Within r²SCAN, Ti2NiC in Cmcm is found to have a reflectance (450 nm) of 50 %, a reflectance (550 nm) of 52 %, a reflectance (633 nm) of 53 % and a reflectance (650 nm) of 52 %.
MgRh2Ge2 in P21/m was studied in r²SCAN, where its reflectance (450 nm) equals 41 %, its reflectance (550 nm) equals 43 %, its reflectance (633 nm) equals 44 % and its reflectance (650 nm) equals 44 %.
LaMg$_{6}$In$_{4}$ in P$\bar{6}$m2 was studied in r²SCAN, where its reflectance (450 nm) equals 70 %, its reflectance (550 nm) equals 66 %, its reflectance (633 nm) equals 66 % and its reflectance (650 nm) equals 67 %.
MgMnB4 in P6/mmm was studied in r²SCAN, where its reflectance (450 nm) equals 46 %, its reflectance (550 nm) equals 41 %, its reflectance (633 nm) equals 37 % and its reflectance (650 nm) equals 38 %.
Within r²SCAN, Ca$_{3}$Pd$_{2}$Zn$_{4}$ in C2/m is found to have a reflectance (450 nm) of 58 %, a reflectance (550 nm) of 70 %, a reflectance (633 nm) of 69 % and a reflectance (650 nm) of 69 %.
Within r²SCAN, SrSc$_{2}$Pd$_{9}$ in R$\bar{3}$m is found to have a reflectance (450 nm) of 53 %, a reflectance (550 nm) of 56 %, a reflectance (633 nm) of 60 % and a reflectance (650 nm) of 61 %.
Within r²SCAN, CoInSb in F$\bar{4}$3m is found to have a reflectance (450 nm) of 38 %, a reflectance (550 nm) of 55 %, a reflectance (633 nm) of 53 % and a reflectance (650 nm) of 51 %.
Y$_{3}$AuC$_{2}$ in P6$_{3}$/mmc was studied in r²SCAN, where its reflectance (450 nm) equals 58 %, its reflectance (550 nm) equals 58 %, its reflectance (633 nm) equals 59 % and its reflectance (650 nm) equals 58 %.
Within r²SCAN, Ba$_{6}$IrPt$_{2}$ in R$\bar{3}$ is found to have a reflectance (450 nm) of 28 %, a reflectance (550 nm) of 36 %, a reflectance (633 nm) of 42 % and a reflectance (650 nm) of 43 %.
SrCuBi$_{2}$ in I4/mmm was studied in r²SCAN+rVV10, where its reflectance (450 nm) equals 37 %, its reflectance (550 nm) equals 31 %, its reflectance (633 nm) equals 54 % and its reflectance (650 nm) equals 57 %.
Within r²SCAN, Ti$_{2}$MoSn in P4/mmm is found to have a reflectance (450 nm) of 57 %, a reflectance (550 nm) of 55 %, a reflectance (633 nm) of 57 % and a reflectance (650 nm) of 57 %.
Within r²SCAN, TiNi6Cu in P4/mmm is found to have a reflectance (450 nm) of 65 %, a reflectance (550 nm) of 67 %, a reflectance (633 nm) of 68 % and a reflectance (650 nm) of 68 %.